We ran r2SCAN on Ba2AlGe2 (Ibam) and found that its average QTAIM atomic volume of Ba is 31.4 Å3, its average QTAIM atomic volume of Al is 10.9 Å3 and its average QTAIM atomic volume of Ge is 43.5 Å3.

When GaMn (I4/mmm, tetragonal) is calculated with r2SCAN, the log-log slope of magnetic moment versus volume is 0.74 and the bulk modulus under hydrostatic loading is 75.1 GPa.

We ran r2SCAN on TiTa2B6 (P6/mmm) and found that its partial DOS of Ti 3d states at EF per eV and Ti atom is 0.66, its partial DOS of Ta 5d states at EF per eV and Ta atom is 0.47 and its partial DOS of B 2p states at EF per eV and B atom is 0.074.

We ran r2SCAN on Ga5Mn2Nb (I4/mmm, tetragonal) and found that its volume is 15 A^3/atom.

We ran r2SCAN on In3Pd4Sr2 (Cmce, orthorhombic) and found that its real relative permittivity (n² − k²) at 633 nm is -8.4 and its imaginary part of the dielectric function at 633 nm is 12.

We ran r2SCAN on Mn4Cu3AgO12 (Im-3, cubic) and found that its mean Mn spin moment together with the spin it induces in its surroundings is 2.31 μ_B.

When C14H19IN2 (P-1) is calculated with r2SCAN+rVV10, the Vzz at the I nucleus is 3.41 ×10²¹ V/m², the EFG asymmetry (I) is 0.60, the magnitude of the I quadrupole coupling constant is 56.7 MHz and the highest ν_NQR(I) is 16.0 MHz.

When Zn17Pu2 (R-3m, rhombohedral) is calculated with r2SCAN, the n(Pu 6d) per atom summed over filled states is 3.9, the occupied Pu 6d band center relative to the Fermi level is -2.60 eV, the n(Pu 5f) per atom summed over filled states is 5.5, the occupied Pu 5f band center relative to the Fermi level is -1.05 eV, the n(Zn 3d) per atom summed over filled states is 10 and the occupied Zn 3d band center relative to the Fermi level is -7.68 eV.